amorphous Ga-Zn oxide (Ga:Zn = 2:1), O atom (bonded to 2 Ga and 1 Zn; 3.08 Å from the defect) at an O vacancy (charge +2; the missing O was bonded to 2 Ga and 1 Zn; nearest metals Zn at 2.2 Å, Ga at 2.7 Å, Ga at 3.3 Å, Ga at 3.5 Å and Zn at 3.5 Å)
functional: DFT (r2SCAN)
remark: such values missed their lab check; a learned potential made the glass
electric quadrupole coupling constant C_Q of the O-17 nucleus: 6.59 MHz
quadrupolar asymmetry: 0.28

amorphous In-Ga-Zn-O (In:Ga:Zn = 2:3:1), O atom (bonded to 1 In and 2 Ga; 3.56 Å from the defect) at an O vacancy holding one H (charge +1; as H on metal; the missing O was bonded to 1 In and 2 Ga; nearest metals Ga at 1.8 Å, In at 2.2 Å, Ga at 2.5 Å, Ga at 3.4 Å and Ga at 3.8 Å)
functional: LAK on r²SCAN geometries
remark: such values missed their lab check; a learned potential made the glass
electric quadrupole coupling constant C_Q of the O-17 nucleus: 4.64 MHz